{"formula": "In3TiRh4", "sg": "P4/mmm, No. 123", "xc": "PET-OMAD-S (machine-learned potential)", "E_f [eV/atom]": -0.56}
{"formula": "CaHgO2", "sg": "P63/mmc", "xc": "DFT-LDA", "remark": "doubtful: it includes the strain energy of another functional's geometry", "E_f [eV/atom]": -2.03}